Q: What does DFT-HSE06 give for polar orthorhombic ZrO₂ (space group Pca2_1) with 3.12% of the cations replaced by La and 1.56% of the anions replaced by F (σ = 0, Zr₃₁LaO₆₃F SQS (one configuration), monodomain, direction 1 = longest axis, direction 3 = +P defined from the fluorite structure) (remark: not checked against measurements)?
A: The piezoelectric constant e33 is -1.45 C/m², the piezoelectric constant e31 is -2.11 C/m², the piezoelectric constant e32 is -1.76 C/m², the piezoelectric constant e15 is -0.35 C/m² and the piezoelectric constant e24 is 0.65 C/m².

Task: estimate the DFT-PBEsol result for lanthanum- and titanium-doped Pca2_1 Hf₀.₅Zr₀.₅O₂ with the two dopants on 6.25% and 3.12% of the cation sites respectively and 1.56% of the O sites vacant for charge compensation (σ = 0, Zr₁₅Hf₁₄La₂TiO₆₃ SQS (one configuration), monodomain, direction 1 = longest axis, direction 3 = +P defined from the fluorite structure) (remark: not checked against measurements).
Answer: piezoelectric constant e33 -1.49 C/m², piezoelectric constant e31 -1.60 C/m², piezoelectric constant e32 -1.65 C/m², piezoelectric constant e15 -0.30 C/m² and piezoelectric constant e24 0.72 C/m²

Task: estimate the r2SCAN+rVV10 result for wurtzite-type AlN with strontium substituted on 25% and zirconium on 25% of the cation sites (fully relaxed, single Al₂₄Sr₁₂Zr₁₂N₄₈ SQS, single domain) (remark: not checked against measurements).
Answer: piezoelectric constant e33 1.99 C/m², piezoelectric constant e31 -0.44 C/m², piezoelectric constant e15 -0.35 C/m² and piezoelectric constant e31,f of a clamped film -1.80 C/m²

Q: What does DFT-r2SCAN give for Pca2₁ HfO₂ with La on 6.25% and Ta on 6.25% of the cation sites (σ = 0, Hf₂₈La₂Ta₂O₆₄ SQS (one configuration), monodomain, direction 1 = longest axis, direction 3 = +P defined from the fluorite structure) (remark: not checked against measurements)?
A: The piezoelectric constant e33 is -1.46 C/m², the piezoelectric constant e31 is -2.17 C/m², the piezoelectric constant e32 is -1.49 C/m², the piezoelectric constant e15 is -0.33 C/m² and the piezoelectric constant e24 is 0.65 C/m².

Task: estimate the DFT-PBEsol result for yttrium- and gallium-doped Pca2_1 Hf₀.₅Zr₀.₅O₂ with the two dopants on 6.25% and 6.25% of the cation sites respectively and 3.12% of the O sites vacant for charge compensation (σ = 0, Hf₁₄Zr₁₄Y₂Ga₂O₆₂ SQS (one configuration), monodomain, direction 1 = longest axis, direction 3 = +P defined from the fluorite structure) (remark: not checked against measurements).
Answer: piezoelectric constant e33 -1.03 C/m², piezoelectric constant e31 -0.82 C/m², piezoelectric constant e32 -1.53 C/m², piezoelectric constant e15 0.02 C/m² and piezoelectric constant e24 0.73 C/m²

Q: What does DFT-PBEsol give for wurtzite AlN with Sr on 8.33% of the cation sites and Hf on 8.33% of the cation sites (stress-free, one quasi-random Al40Sr4Hf4N48 cell, single domain) (remark: not checked against measurements)?
A: The piezoelectric constant e33 is 1.59 C/m², the piezoelectric constant e31 is -0.62 C/m², the piezoelectric constant e15 is -0.39 C/m² and the piezoelectric constant e31,f of a clamped film is -1.26 C/m².

Task: estimate the DFT (LDA) result for polar orthorhombic (Pca21) HfO2 with Er on 6.25% of the cation sites and compensating vacancies on 1.56% of the O sites ((111) film at -2% biaxial strain, one quasi-random Hf30Er2O63 cell, single domain, axis 1 the long one and 3 along the polarization as counted from fluorite) (remark: not checked against measurements).
Answer: piezoelectric constant e33 -1.77 C/m², piezoelectric constant e31 -0.74 C/m², piezoelectric constant e32 -1.42 C/m², piezoelectric constant e15 -0.03 C/m² and piezoelectric constant e24 0.76 C/m²

Task: estimate the DFT-r2SCAN result for wurtzite ZnO with Mg on 50% of the cation sites ((0001) film at 0% biaxial strain, one quasi-random Zn24Mg24O48 cell, single domain) (remark: not checked against measurements).
Answer: piezoelectric constant e33 1.48 C/m², piezoelectric constant e31 -0.64 C/m², piezoelectric constant e15 -0.45 C/m² and piezoelectric constant e31,f of a clamped film -1.47 C/m²

Task: estimate the r2SCAN+rVV10 result for wurtzite AlN with Ga on 83.3% of the cation sites (stress-free, one quasi-random Ga40Al8N48 cell, single domain) (remark: not checked against measurements).
Answer: piezoelectric constant e33 0.87 C/m², piezoelectric constant e31 -0.47 C/m², piezoelectric constant e15 -0.32 C/m² and piezoelectric constant e31,f of a clamped film -0.68 C/m²

Q: What does DFT-r2SCAN give for Sn-doped polar orthorhombic HfO₂ (Pca2₁) with Sn on 6.25% of cation sites (film orientation (111), biaxial strain +2%, alloy model: one Hf₃₀Sn₂O₆₄ SQS, domain state: single, tensor axes: 1 = long axis, 3 = P direction from the fluorite reference) (remark: not checked against measurements)?
A: The piezoelectric constant e33 is -2.07 C/m², the piezoelectric constant e31 is -4.02 C/m², the piezoelectric constant e32 is -2.15 C/m², the piezoelectric constant e15 is -0.69 C/m² and the piezoelectric constant e24 is 0.45 C/m².

Task: estimate the DFT-r2SCAN result for w-Al₀.₆₇Sc₀.₃₃N:B with B at 16.7% of cation sites (fully relaxed, single Al₂₄Sc₁₆B₈N₄₈ SQS, single domain) (remark: not checked against measurements).
Answer: piezoelectric constant e33 2.37 C/m², piezoelectric constant e31 -0.61 C/m², piezoelectric constant e15 -0.15 C/m² and piezoelectric constant e31,f of a clamped film -2.00 C/m²

Task: estimate the r2SCAN+rVV10 result for Te-doped polar orthorhombic HfO₂ (Pca2₁) with Te on 6.25% of cation sites (σ = 0, Hf₃₀Te₂O₆₄ SQS (one configuration), monodomain, direction 1 = longest axis, direction 3 = +P defined from the fluorite structure) (remark: not checked against measurements).
Answer: piezoelectric constant e33 -1.04 C/m², piezoelectric constant e31 -1.59 C/m², piezoelectric constant e32 -1.23 C/m², piezoelectric constant e15 -0.26 C/m² and piezoelectric constant e24 0.62 C/m²